Computed values

Pnma SrH2(001) on P42/mnm TiO2(110) by r2SCAN+rVV10 with HSE06 band edges => valence-band edge of SrH2 above that of TiO2 1.20 eV, conduction-band edge of SrH2 above that of TiO2 2.03 eV
tetragonal PrOBr (001) on top of cubic Ge (100) by r2SCAN+rVV10 with HSE06 band edges (remark: 4f levels left out) => valence-band edge of PrOBr above that of Ge -2.36 eV, conduction-band edge of PrOBr above that of Ge 2.35 eV
cubic GaAs (100) on top of tetragonal ZrO2 (001) by r2SCAN+rVV10 with HSE06 band edges => valence-band edge of GaAs above that of ZrO2 4.47 eV, conduction-band edge of GaAs above that of ZrO2 0.0821 eV
rhombohedral CsICl2 (10-11) on top of tetragonal CuInSe2 (101), coincidence cell 2 by r2SCAN+rVV10 with HSE06 band edges => valence-band edge of CsICl2 above that of CuInSe2 -0.815 eV, conduction-band edge of CsICl2 above that of CuInSe2 1.65 eV
cubic CaS (100) on top of monoclinic Gd3BiO3 (100) by r2SCAN+rVV10 with HSE06 band edges (remark: 4f levels left out) => valence-band edge of CaS above that of Gd3BiO3 -3.25 eV, conduction-band edge of CaS above that of Gd3BiO3 -0.476 eV
P212121 BaSiO3(001) on P21/c La2SiO5(010) by r2SCAN+rVV10 with HSE06 band edges => valence-band edge of BaSiO3 above that of La2SiO5 -0.367 eV, conduction-band edge of BaSiO3 above that of La2SiO5 -0.149 eV
F-43m CdS(110) on P3221 SiO2(01-11) by r2SCAN+rVV10 with HSE06 band edges => valence-band edge of CdS above that of SiO2 2.56 eV, conduction-band edge of CdS above that of SiO2 -3.19 eV
Pbam Bi2Al4O9(001) on Fd-3m Si(110), fit 3 by r2SCAN+rVV10 with HSE06 band edges => valence-band edge of Bi2Al4O9 above that of Si -2.10 eV, conduction-band edge of Bi2Al4O9 above that of Si 0.642 eV
trigonal Ge2Sb2Te5 (0001) on top of SiO2 (001) (P41212) by r2SCAN+rVV10 with HSE06 band edges => valence-band edge of Ge2Sb2Te5 above that of SiO2 3.95 eV, conduction-band edge of Ge2Sb2Te5 above that of SiO2 -3.28 eV
monoclinic HfSe3 (001) on top of tetragonal WO3 (001) by r2SCAN+rVV10 with HSE06 band edges => valence-band edge of HfSe3 above that of WO3 1.88 eV, conduction-band edge of HfSe3 above that of WO3 1.04 eV
I4/mmm Ba2ZrS4(001) on Fm-3m Rb2TeCl6(100) by r2SCAN+rVV10 with HSE06 band edges => valence-band edge of Ba2ZrS4 above that of Rb2TeCl6 1.16 eV, conduction-band edge of Ba2ZrS4 above that of Rb2TeCl6 -0.552 eV
rhombohedral Ba3As2O8 (0001) on top of hexagonal MoSe2 (0001) by r2SCAN+rVV10 with HSE06 band edges => valence-band edge of Ba3As2O8 above that of MoSe2 -0.649 eV, conduction-band edge of Ba3As2O8 above that of MoSe2 4.22 eV
P312 SrGeTeO6(11-22) on Cmc21 Ag5SbS4(110) by r2SCAN+rVV10 with HSE06 band edges => valence-band edge of SrGeTeO6 above that of Ag5SbS4 -2.37 eV, conduction-band edge of SrGeTeO6 above that of Ag5SbS4 1.39 eV
cubic Lu2O3 (110) on top of ferroelectric orthorhombic HfO2 (110) by r2SCAN+rVV10 with HSE06 band edges => valence-band edge of Lu2O3 above that of HfO2 -0.0295 eV, conduction-band edge of Lu2O3 above that of HfO2 -0.354 eV
F-43m TiPtSn(110) on P213 FeSi(110) by r2SCAN+rVV10 with HSE06 band edges => valence-band edge of TiPtSn above that of FeSi -0.0160 eV, conduction-band edge of TiPtSn above that of FeSi -0.266 eV
cubic ZnGa2O4 (100) on top of rhombohedral NaInSe2 (10-14) by r2SCAN+rVV10 with HSE06 band edges => valence-band edge of ZnGa2O4 above that of NaInSe2 -1.99 eV, conduction-band edge of ZnGa2O4 above that of NaInSe2 0.651 eV
orthorhombic BeSiN2 (010) on top of hexagonal ZnO (10-10) by r2SCAN+rVV10 with HSE06 band edges => valence-band edge of BeSiN2 above that of ZnO -0.209 eV, conduction-band edge of BeSiN2 above that of ZnO 3.77 eV
trigonal Ge2Sb2Te5 (0001) on top of rhombohedral RbDyS2 (0001) by r2SCAN+rVV10 with HSE06 band edges (remark: 4f levels left out) => valence-band edge of Ge2Sb2Te5 above that of RbDyS2 -0.00610 eV, conduction-band edge of Ge2Sb2Te5 above that of RbDyS2 -2.81 eV
Pm-3m BaSnO3(100) on Fd-3m Si(100) by r2SCAN+rVV10 with HSE06 band edges => valence-band edge of BaSnO3 above that of Si -2.69 eV, conduction-band edge of BaSnO3 above that of Si -1.22 eV
Fd-3m ZnAl2S4(110) on Pm-3m SrTiO3(110) by r2SCAN+rVV10 with HSE06 band edges => valence-band edge of ZnAl2S4 above that of SrTiO3 0.796 eV, conduction-band edge of ZnAl2S4 above that of SrTiO3 0.872 eV
cubic GeTe (100) on top of cubic AgSbF6 (100) by r2SCAN+rVV10 with HSE06 band edges => valence-band edge of GeTe above that of AgSbF6 2.79 eV, conduction-band edge of GeTe above that of AgSbF6 -0.264 eV
chalcopyrite ZnSnSb2 (100) on top of cubic CaSe (100) by r2SCAN+rVV10 with HSE06 band edges => valence-band edge of ZnSnSb2 above that of CaSe 0.826 eV, conduction-band edge of ZnSnSb2 above that of CaSe -1.66 eV
I-42d ZnSiAs2(100) on Fd-3m Si(110), fit 3 by r2SCAN+rVV10 with HSE06 band edges => valence-band edge of ZnSiAs2 above that of Si -0.123 eV, conduction-band edge of ZnSiAs2 above that of Si 0.455 eV
P4/nmm CaHI(001) on F-43m GaAs(100) by r2SCAN+rVV10 with HSE06 band edges => valence-band edge of CaHI above that of GaAs -2.15 eV, conduction-band edge of CaHI above that of GaAs 0.457 eV
eulytite-type Bi4Ge3O12 (110) on top of rhombohedral LaAlO3 (11-20) by r2SCAN+rVV10 with HSE06 band edges => valence-band edge of Bi4Ge3O12 above that of LaAlO3 -0.922 eV, conduction-band edge of Bi4Ge3O12 above that of LaAlO3 -1.58 eV
P63/m Ba4Ta2O9(10-12) on Pnma Mg2SiO4(100) by r2SCAN+rVV10 with HSE06 band edges => valence-band edge of Ba4Ta2O9 above that of Mg2SiO4 0.671 eV, conduction-band edge of Ba4Ta2O9 above that of Mg2SiO4 -0.510 eV
R-3c Ga2O3(0001) on P4bm Ba2TiSi2O8(100) by r2SCAN+rVV10 with HSE06 band edges => valence-band edge of Ga2O3 above that of Ba2TiSi2O8 0.285 eV, conduction-band edge of Ga2O3 above that of Ba2TiSi2O8 -0.942 eV
Pmc21 AlInN2(110) [wurtzite (10-10)] on I4/mmm KAgO(110) by r2SCAN+rVV10 with HSE06 band edges => valence-band edge of AlInN2 above that of KAgO 1.71 eV, conduction-band edge of AlInN2 above that of KAgO 1.27 eV
tetragonal CaO2 (001) on top of tetragonal BaTiO3 (100) by r2SCAN+rVV10 with HSE06 band edges => valence-band edge of CaO2 above that of BaTiO3 0.201 eV, conduction-band edge of CaO2 above that of BaTiO3 2.03 eV
cubic BAs (110) on top of cubic InAs (110) by r2SCAN+rVV10 with HSE06 band edges => valence-band edge of BAs above that of InAs -0.164 eV, conduction-band edge of BAs above that of InAs 1.30 eV
R-3m KYS2(10-14) on P4mm BaTiO3(110), fit 2 by r2SCAN+rVV10 with HSE06 band edges => valence-band edge of KYS2 above that of BaTiO3 2.12 eV, conduction-band edge of KYS2 above that of BaTiO3 2.09 eV
PbFCl-type BaHCl (001) on top of cubic antiperovskite Ca3PN (100) by r2SCAN+rVV10 with HSE06 band edges => valence-band edge of BaHCl above that of Ca3PN -2.97 eV, conduction-band edge of BaHCl above that of Ca3PN -0.158 eV